Calculated properties

r²SCAN run on Ca2FeN2 in #139 finished: formation energy = -0.78 eV per atom
r²SCAN run on CaRhB in #194 finished: formation energy = -0.50 eV per atom
r²SCAN+U run on NiCoAl2O6 in #146 finished: formation energy = -2.20 eV per atom
r²SCAN run on LiMgMn3N3 in #11 finished: formation energy = -0.51 eV per atom
r²SCAN run on LiScIr2H6 in #225 finished: formation energy = -0.40 eV per atom
r²SCAN+rVV10 run on LuSeF in #62 finished: formation energy = -3.14 eV per atom
r²SCAN run on SiO2 in #115 finished: formation energy = -2.98 eV per atom [experiment: SiO2 (α): formation enthalpy -3.146 eV/atom (single crystal, 298.15 K, calorimetry)]
r²SCAN run on Tl2HgF4 in P4/mmm finished: formation energy = -1.73 eV per atom